{"formula": "tetragonal Cd4ZnTe5", "sg": "I-4m2", "case": "neutral Zn on the Cd site (site 1 of 2), 30-atom simulation cell, with respect to the elemental phases", "xc": "SOGGA11", "remark": "doubtful: it includes the strain energy of another functional's geometry", "formation energy [eV]": -0.11}
{"formula": "trigonal AlB7P6As2", "sg": "P3m1", "case": "neutral B self-interstitial, 48-atom simulation cell, with respect to the elemental phases", "xc": "HSE06", "remark": "doubtful: it includes the strain energy of another functional's geometry", "formation energy [eV]": 0.90}
{"formula": "rhombohedral Ag3CuCo2Sn2", "sg": "R-3m", "case": "neutral Sn-site vacancy, 32-atom simulation cell, with respect to the elemental phases", "xc": "r2SCAN", "remark": "doubtful", "formation energy [eV]": 1.36}
{"formula": "Cu8In3Sn", "sg": "Cm", "case": "neutral In vacancy (next to 12 Cu, 1 In and 3 Sn), 36-atom cell, from the pure elements", "xc": "MACE-MPA-0 (machine-learned potential)", "formation energy [eV]": 0.43}
{"formula": "SnSi3C", "sg": "Cm", "case": "neutral Si vacancy (site 4 of 6), 30-atom cell, from the pure elements", "xc": "r2SCAN", "remark": "doubtful: the cells may differ in a second way, such as a distortion that only some of them made, so their differences needn't come from the stated change", "formation energy [eV]": -1.02}
{"formula": "tetragonal NbPt6In", "sg": "P4/mmm", "case": "neutral In-site vacancy, 32-atom simulation cell, with respect to the elemental phases", "xc": "r²SCAN+SOC", "remark": "doubtful: it includes the strain energy of another functional's geometry", "formation energy [eV]": 2.23}
{"formula": "Ti2Cr2CN3", "sg": "R-3m", "case": "neutral Cr-on-Ti antisite, 32-atom cell, from the pure elements", "xc": "PET-OMat-S (machine-learned potential)", "formation energy [eV]": 2.57}
{"formula": "hexagonal Pb7F12Cl2", "sg": "P-6", "case": "neutral Pb-site vacancy (next to 7 F), 42-atom simulation cell, with respect to the elemental phases", "xc": "SevenNet-l3i5 (machine-learned potential)", "formation energy [eV]": 5.46}
{"formula": "H2MnAsO5", "sg": "C2/c", "case": "neutral As vacancy, 36-atom cell, from the pure elements", "xc": "HSE06", "remark": "not the ground state; doubtful", "formation energy [eV]": 12.01}
{"formula": "La3Y2ScTe6", "sg": "C2/m", "case": "neutral Te vacancy (next to 3 La, 2 Sc and 1 Y), 36-atom cell, from the pure elements", "xc": "r2SCAN", "formation energy [eV]": 4.10}
{"formula": "Cs2SnHgBr6", "sg": "Fm-3m", "case": "neutral Sn vacancy, 40-atom cell, from the pure elements", "xc": "PET-OMat-S+D3(BJ) (machine-learned potential)", "formation energy [eV]": 1.42}
{"formula": "monoclinic Ti2PtPdGe2", "sg": "Pm", "case": "neutral Pd on the Pt site (site 3 of 4), 48-atom simulation cell, with respect to the elemental phases", "xc": "PET-OMat-S (machine-learned potential)", "formation energy [eV]": 0.76}
{"formula": "trigonal LaScNi2Ga2", "sg": "P-3m1", "case": "neutral Ga on the Sc site, 24-atom simulation cell, with respect to the elemental phases", "xc": "r2SCAN", "formation energy [eV]": 0.98}
{"formula": "tetragonal CaNiSi3", "sg": "I4mm", "case": "neutral Si-site vacancy (5-fold site), 25-atom simulation cell, with respect to the elemental phases", "xc": "r2SCAN", "formation energy [eV]": 1.16}
{"formula": "ZrPd14Bi", "sg": "P4/mmm", "case": "neutral Pd vacancy (site 3 of 5), 32-atom cell, from the pure elements", "xc": "MACE-MPA-0 (machine-learned potential)", "formation energy [eV]": 1.36}
{"formula": "orthorhombic Cd3Zn2Se4Te", "sg": "Imm2", "case": "neutral Te on the Cd site (next to 2 Se and 2 Te), 30-atom simulation cell, with respect to the elemental phases", "xc": "HSE06", "remark": "doubtful: it includes the strain energy of another functional's geometry", "formation energy [eV]": 2.94}